We ran r²SCAN on MgNpRuO6 (space group Pmmn) (remark: the magnetic order is undecided) and found that its net magnetization is 0.06 Bohr magnetons per atom.

When CrNi2Ga2 (space group P-3m1) is calculated with r²SCAN, the ΔEf is -0.18 eV per atom.

When SnP2S7 (space group P2/c) is calculated with r2SCAN+rVV10, the calculated minimum direct band gap is 2.29 eV.

When NiN2O2F4 (space group Pnnm) is calculated with r2SCAN+rVV10 (remark: the magnetic order is undecided), the maximum local magnetic moment is 1.68 μ_B, the volume magnetization μ0M is 0.23 T and the ferromagnetic stabilization energy relative to the lowest competing magnetic order is 0.0 meV per magnetic atom.

We ran r²SCAN on fergusonite YNbO4 (space group C2/c) and found that its ΔEf is -3.46 eV per atom.

When GaSnTaO6 (space group P-1) is calculated with r2SCAN+rVV10, the mass per unit volume is 7.80 g/cc, the ΔE vs. competing phases is 12 meV per atom and the cohesive energy per atom is 6.02 eV per atom.

When NiSi2Sb (space group P3m1) is calculated with r2SCAN+rVV10, the ΔEf is -0.22 eV per atom.

When Cu3FeO6 (space group Ibca) is calculated with r2SCAN+U, the mass per unit volume is 5.67 g/cc, the ΔE vs. competing phases is 154 meV per atom and the total DOS at the Fermi energy is 0.17 per eV per atom.

We ran r²SCAN on Sm2Nb2O7 (space group R3m) (remark: 4f moments left out; the magnetic order is undecided) and found that its net magnetization is 0.00 Bohr magnetons per atom.

We ran the RPA on formation and cohesion (on r2SCAN's orbitals) on FeCo4Ga3 (space group P4/mmm) (remark: from ferromagnetic hcp Co) and found that its energy of formation from the elements within the RPA is -0.22 eV per atom.

We ran r²SCAN on tetragonal ZrOS (space group P4/nmm) and found that its net magnetization is 0.00 Bohr magnetons per atom.

We ran r2SCAN+rVV10 on GaNbMoO7 (space group P2_1/c) and found that its net magnetization is 0.00 Bohr magnetons per atom.